## N on O's site near the interface of amorphous SiO2 on amorphous InGaZnO4, 1.3 Å into the amorphous InGaZnO4 from interface 1, at a site bonded to 1 Ga + 2 In
DFT-HSE06 results
remark: one site in one model; a metastable level; the glass itself may hold the carrier; includes a wider rearrangement of the stack; a lower state of another sort isn't counted; not converged with the cell's size; an unsure charge correction; this method missed its lab check; includes rebonding
vertical level above valence band of amorphous InGaZnO4 (charge +4 to +5): -0.09 eV
relaxation energy after the vertical transition (charge +4 to +5): 2.09 eV
mass-weighted displacement ΔQ between the charge states (+5/+4): 8.8 amu^½ Å

## N_O defect near the interface between amorphous Al₂O₃ and the amorphous InGaZnO₄ beneath it, at a depth of 6.6 Å in amorphous InGaZnO₄ from interface 2, with 2 Ga, 1 In and 1 Zn nearest neighbors
DFT-HSE06 results
remark: one site in one model; a metastable level; includes a wider rearrangement of the stack; this method missed its lab check; includes rebonding
vertical level above valence band of amorphous InGaZnO4 (charge 0 to -1): 3.21 eV
relaxation energy after the vertical transition (charge 0 to -1): 2.20 eV
mass-weighted displacement ΔQ between the charge states (0/-1): 21.9 amu^½ Å